DFT results

[DFT-PBEsol] Ba₂LaRuS₆ (barium lanthanum ruthenium sulfide) (Fm3̄m, No. 225) (remark: not the ground state): electronic DOS in a window of about ±0.4 eV centered on the Fermi energy = 0.747 states/eV per atom, spin polarisation in the vicinity of the Fermi level = -14.98 %, largest single-site spin moment (m_max) = 1.183 μB